Crystal  Space group  Method  Heat of formation [eV per atom]
CsPt2Se3  R-3m  LAK  -0.83